DFT results

We ran PBE on BeTa<sub>2</sub> [I4/mcm, tetragonal] and found that its formation energy from the elements is -0.17 eV/atom.
We ran r²SCAN+U on RuNiLaNaO<sub>6</sub> [P2<sub>1</sub>, monoclinic] (element: Na) and found that its calculated band gap after complete Na removal is 0.34 eV.